Simulation summary

Calculations on atomic Cl_ads on the (111) face of copper [Fm3̄m] (Cl* in the middle of the terrace (CN = 1 to terrace Cu), one adsorbate per 7.6 Å step length, non-reconstructed (332) vicinal slab, 11.7 Å terraces, close-packed B-step with a triangular microfacet) with DFT (PBEsol) yield a height relative to the unrelaxed terrace of 2.14 Å and a closest Cl-Cu contact of 2.16 Å.